First-principles data

Q: What does rev-vdW-DF2 give for YSc2In2N5 (space group Immm) (+1.6% (001) biaxial strain)?
A: The calculated band gap is 0.93 eV.

Q: What does LDA give for Sc2ZrNbAg4 (space group Pmm2)?
A: The calculated band gap is 0.00 eV.